DFT results

Formula	Symmetry	Method	Unscreened intraband plasma energy [eV]	Smallest principal Drude plasma energy ħω_p [eV]	First (lowest) plasmon energy [eV]	Quasi-static Q_LSPR (−ε_1/ε_2) at 633 nm	Solar absorptance of an opaque sample [%]	Visible transmittance T_vis at a film thickness of 10 nm [%]
CaNiZn	Pnma	DFT-r2SCAN	4.25	3.72	11.64	0.56	36	28
Sc2TaFe	P4mm	DFT-r2SCAN	2.94	2.18	14.78	0.05	43	27